Computed values

The F_i-Ca_Ga associate in GaN (charge -1, spin 1/2, about C1 symmetry, nucleus: Ga with 4 N at 1.89 to 1.94 Å, 1.89 Å from the atom with the most spin) was studied in HSE06, where its e²qQ/h for ⁶⁹Ga equals 18.6 MHz, its asymmetry of the EFG tensor equals 0.38, its integrated spin magnetization in the atom's Voronoi volume equals -0.002 electrons, its s-projected spin magnetization within the atom's PAW sphere equals -0.007 electrons, its spin-up minus spin-down p occupation in the atom's PAW sphere equals -0.006 electrons and its d-projected spin magnetization within the atom's PAW sphere equals 0.013 electrons.

Within DD-PBE0 on HSE06 geometries, the Mo_Ga defect in β-Ga2O3 (charge +1, spin 1, on the Ga site with 6 O at a mean 2.00 Å, about C1 symmetry, nucleus: Ga with 6 O at 1.92 to 2.08 Å, 3.09 Å from the atom with the most spin) is found to have an e²qQ/h for ⁶⁹Ga of 12.8 MHz and an integrated spin magnetization in the atom's Voronoi volume of 0.010 electrons.